PtBaBr6 (F-43m, #216) / r2SCAN+rVV10 / electron density-of-states effective mass 0.84 m0 / electron effective mass in the lightest direction 0.42 m0 / largest principal value of the conduction-band effective mass tensor 0.42 m0 / energy separation to the next conduction band at the CBM 1.47 eV / hole density-of-states effective mass 5.51 m0 / lowest hole effective mass in any crystal direction 1.44 m0
CaGeO3 wollastonite (P-1) / r²SCAN / electron density-of-states effective mass 0.46 m0 / electron effective mass in the lightest direction 0.46 m0 / largest principal value of the conduction-band effective mass tensor 0.48 m0 / energy separation to the next conduction band at the CBM 1.62 eV / hole density-of-states effective mass 9.40 m0 / lowest hole effective mass in any crystal direction 5.85 m0
Sc2SrPo4 (P2/c, #13) / r2SCAN+rVV10 / electron density-of-states effective mass 1.50 m0 / electron effective mass in the lightest direction 0.45 m0 / largest principal value of the conduction-band effective mass tensor 0.89 m0 / energy separation to the next conduction band at the CBM 0.00 eV / hole density-of-states effective mass 0.44 m0 / lowest hole effective mass in any crystal direction 0.19 m0
Li6BAs3 (R-3c, #167) / r2SCAN+D4 / electron density-of-states effective mass 0.67 m0 / minimum CB to CB+1 separation ΔE_min around the CBM 0.00 eV / electron effective mass in the lightest direction 0.38 m0 / largest principal value of the conduction-band effective mass tensor 0.47 m0 / energy separation to the next conduction band at the CBM 0.18 eV / hole density-of-states effective mass 3.77 m0